DFT results

Within HSE06, S_O in MgO (magnesia) (charge +1, spin 1/2, about D2h symmetry, nucleus: Mg with 6 O at 2.10 to 2.11 Å, 3.63 Å from the atom with the most spin, mean of 4 alike) is found to have a quadrupole coupling eQVzz/h of ²⁵Mg of -0.39 MHz and a net spin on the atom (in its Voronoi cell) of -0.002 electrons.